| Formula | Space group | Method | Minimum distance from Cl to its nearest neighbors [Å] | Distance from Cl to its farthest first-shell neighbor [Å] |
|---|---|---|---|---|
| monoclinic C8H2Cl4O4 | C2/m | HSE06+D3 | 1.701 | 1.701 |
| monoclinic Sn2H2Cl4 | P2_1/c | r²SCAN+rVV10 | 2.334 | 2.356 |
| monoclinic OsHBr2Cl4 | C2/m | HSE06+D3 | 2.270 | 2.270 |